Computed values

At the PBE0-D3(BJ)//ωB97X-D3(BJ) level, the gas-phase dissociative ionization e⁻ + CoFCl → CoF⁺ + Cl + 2 e⁻ (remark: not checked against measurements) shows a minimum energy thermochemically required for the reaction at 0 K of 13.00 eV. According to B2GP-PLYP-D3(BJ)//ωB97X-D3(BJ), the gas-phase dissociative ionization e⁻ + SnCl2(OtBu) → SnCl(OtBu)⁺ + Cl + 2 e⁻ (remark: not checked against measurements) has a minimum energy thermochemically required for the reaction at 0 K of 10.80 eV. According to r²SCAN-D4//ωB97X-D3(BJ), the gas-phase dissociative ionization e⁻ + Ru(CO)4(thf) → Ru(CO)3(thf) + CO⁺ + 2 e⁻ (thf: tetrahydrofuran) (remark: not checked against measurements) has a minimum energy thermochemically required for the reaction at 0 K of 15.10 eV. At the CCSD(T)//ωB97X-D3(BJ) level, the gas-phase ion-pair formation e⁻ + NsBu2 → CH3CH2CHNCH(CH3)CH2CH3⁺ + CH3⁻ + e⁻ (parent molecule: di-sec-butylaminyl radical) (remark: not checked against measurements) shows a minimum energy thermochemically required for the reaction at 0 K of 9.19 eV. At the PBE0-D3(BJ)//ωB97X-D3(BJ) level, the gas-phase dissociative electron attachment e⁻ + nPrCHO → CH3CH2CHCHO + H⁻ (parent molecule: butanal) (remark: not checked against measurements) shows a minimum energy thermochemically required for the reaction at 0 K of 3.04 eV. At the CCSD(T)//ωB97X-D3(BJ) level, the gas-phase ion-pair dissociation e⁻ + GeF2Cl2 → GeF2Cl⁺ + Cl⁻ + e⁻ (remark: not checked against measurements) shows a minimum energy thermochemically required for the reaction at 0 K of 9.82 eV. According to r²SCAN-D4//ωB97X-D3(BJ), the polar dissociation of an isolated C2H3Cl molecule to CHCl⁺ and CH2⁻ by electron impact (parent molecule: chloroethylene) (remark: not checked against measurements) has a minimum energy thermochemically required for the reaction at 0 K of 15.27 eV. At the PBE0-D3(BJ)//ωB97X-D3(BJ) level, the gas-phase ion-pair formation e⁻ + NiCpH → NiCp⁺ + H⁻ + e⁻ (remark: not checked against measurements) shows a minimum energy thermochemically required for the reaction at 0 K of 8.99 eV. According to PBE0-D3(BJ)//ωB97X-D3(BJ), the gas-phase dissociative electron attachment e⁻ + Co(CO)(NO)(SMe2) → Co(CO)(SMe2) + NO⁻ (remark: not checked against measurements) has a minimum energy thermochemically required for the reaction at 0 K of 1.77 eV. At the ωB97M-V//ωB97X-D3(BJ) level, the gas-phase ion-pair formation e⁻ + Ru(EtCp)Me → Ru(EtCp)⁺ + CH3⁻ + e⁻ (remark: not checked against measurements) shows a minimum energy thermochemically required for the reaction at 0 K of 8.44 eV. According to r²SCAN-D4//ωB97X-D3(BJ), the gas-phase dissociative electron attachment e⁻ + NHiPr → MeCH=NH + CH3⁻ (parent molecule: isopropylaminyl radical) (remark: not checked against measurements) has a minimum energy thermochemically required for the reaction at 0 K of 0.84 eV. According to PBE0-D3(BJ)//ωB97X-D3(BJ), the gas-phase dissociative electron attachment e⁻ + TiCp2Cl2 → TiCpCl2⁻ + Cp (remark: not checked against measurements) has a minimum energy thermochemically required for the reaction at 0 K of 0.80 eV. According to ωB97M-V//ωB97X-D3(BJ), the polar dissociation of an isolated WO2(NH2)2 molecule to WO2(NH2)⁺ and NH2⁻ by electron impact (remark: not checked against measurements) has a minimum energy thermochemically required for the reaction at 0 K of 12.38 eV. At the B2GP-PLYP-D3(BJ)//ωB97X-D3(BJ) level, dissociative ionization of gaseous SiCl2(CO) by electron impact to give SiCl2 + CO⁺ + 2 e⁻ (remark: not checked against measurements) shows a minimum energy thermochemically required for the reaction at 0 K of 14.10 eV. According to PBE0-D3(BJ)//ωB97X-D3(BJ), the gas-phase reaction e + POI → PI + O⁺ + 2e (remark: not checked against measurements) has a minimum energy thermochemically required for the reaction at 0 K of 19.88 eV. At the ωB97M-V//ωB97X-D3(BJ) level, the gas-phase ion-pair formation e⁻ + IrMeCl3 → IrMeCl2⁺ + Cl⁻ + e⁻ (remark: not checked against measurements; a ground state's spin is unsure) shows a minimum energy thermochemically required for the reaction at 0 K of 8.13 eV.